Crystal, System, Method, Remark, Ground-state q_Bader(In) [e], "In Bader charge (core-hole state, incl. hole charge) [e]"
pristine InP (110) facet, "surface In atom (bonded to 3 P, and to O of the adsorbate; 0.4 Å below the adsorbate-free surface's top heavy atom) beside reacted H2O2 (split into O (on P) and H2O (on In)), adsorbate coverage of 0.68 per nm²", r2SCAN on r2SCAN+rVV10 geometries, other products may be lower, 1.05, 1.22